First-principles data

GGA-PBE predicts that a neutral vacancy on the Ru sublattice (V_Ru) in Ru2HgSi (P4/mmm, No. 123) (32-atom cell) has a density of states within about 0.4 eV of the Fermi level of 0.839 states/eV per atom. GGA-PBEsol predicts that the (0 0 1) face of Ga2Al2SiO8 (C2/m, No. 12) (14.9 Å film) has an ionization potential of 6.68 eV.